Simulation summary

Within PBE, the L12 La3In (111) surface [No. 221] (t_film = 5.9 Å) is found to have an electronic density of states near the Fermi level (within about 0.2 eV) of 1.389 states/eV per atom.

The (001) surface of KNaTe [Pnma] (4.7 Å film) was studied in PBE, where its average nearest-neighbour interatomic distance equals 3.141 Å, its z_max − z_min of the slab's atomic positions equals 3.371 Å and its shortest interatomic contact equals 3.026 Å.

Experimentally, bulk ZnO (P63mc) has a band gap of 3.44 eV (0 K, direct). the wurtzite zinc oxide (10-10) surface [No. 186] (t_film = 8.5 Å) was studied in HSE06@PBE, where its calculated band gap equals 2.63 eV.

CFTS [No. 42] was studied in PBE, where its calculated energy separation between the highest filled and lowest empty states equals 0.000 eV.

Zr substituting for Ti (site 2 of 3) in TaTi3Si4 [Pmmm] (16.7% Zr) was studied in PBE, where its electronic density of states near the Fermi level (within about 0.4 eV) equals 0.579 states/eV per atom.

ordered Zn0.5Cd0.5CO3 [No. 148] was studied in PBEsol, where its calculated largest spacing between adjacent energy levels near the Fermi level equals 3.236 eV and its calculated energy separation between the highest filled and lowest empty states equals 3.236 eV.

Within MACE-MPA-0+D3(BJ) (machine-learned potential), the (010) face of iridarsenite (iridium diarsenide) (t_film = 6.1 Å) is found to have a surface energy of 1.74 J/m^2.

the NbVO5 (010) surface [No. 8] (t_film = 3.7 Å) was studied in PBEsol, where its surface energy equals 0.53 J/m^2.

Within LDA, a film, in (001) orientation, of rubidium fluoride (approximately 11 Å thick) is found to have a CBM depth below vacuum of 0.92 eV.

ordered MoS1.25Se0.25Te0.5 [No. 156] was studied in PBE+D3(BJ), where its lattice parameter a equals 3.247 Å and its c lattice constant equals 25.07 Å.

Within PBE, the ordered MgSn0.5Si0.5N2 (100) surface [No. 82] (t_film = 4.7 Å) is found to have an ionization potential of 4.39 eV.

Within PET-OMAD-S (machine-learned potential), Y6GaC2Pb [No. 123] is found to have a heat of formation of -0.60 eV/atom.